Computed values

According to LDA on r2SCAN+rVV10 geometries, a free-standing (111) slab of monoclinic (P21/c) Hf0.5Zr0.5O2 with 6 cation layers (Hf/Zr alternating planes, non-passivated, 2 Y_Hf and 1 V_O in each 49 Å² cell, dopants placed in the outermost cation layer) (remark: the same calculation in r2SCAN+rVV10 missed its lab check) has a segregation energy relative to the middle of the film (negative = favorable) of -0.924 eV per Y.

According to PBEsol on r2SCAN+rVV10 geometries, a free-standing (111) film of 6 cation layers cut from monoclinic (P21/c) HfO2 (bare, doped with 2 Y for Hf and 1 O vacancy per 49 Å² cell, dopants in the outermost cation layer) (remark: the same calculation in r2SCAN+rVV10 missed its lab check) has a segregation energy relative to the middle of the film (negative = favorable) of -0.939 eV per Y.